Simulation summary

Compound; Space group; Case; Method; Remark; Result
rutile titania; P4_2/mnm, no. 136; W interstitial, with the pure elements as reservoirs; HSE06; "a lower state may be missing; the guest may have taken a host atom's site; an unsure finite-size correction; a hybrid suits this metal reservoir poorly; not checked against measurements"; "formation energy ΔEf with the Fermi level at the center of the bandgap -5.17 eV; preferred defect charge q with the electron chemical potential at mid-gap 6 e; defect formation energy at the valence band maximum (q = +6) -15.39 eV"
alpha-trisilicon tetranitride; P31c, no. 159; Pt interstitial, with the pure elements as reservoirs; HSE06; "a lower state may be missing; a hybrid suits this metal reservoir poorly; not checked against measurements"; "formation energy ΔEf with the Fermi level at the center of the bandgap 4.03 eV; preferred defect charge q with the electron chemical potential at mid-gap 0.00 e; defect formation energy at the valence band maximum (q = +2) 0.72 eV; defect formation energy at the valence band maximum (q = +1) 1.85 eV; defect formation energy at the valence band maximum (q = 0) 4.03 eV; defect formation energy at the valence band maximum (q = -2) 12.96 eV"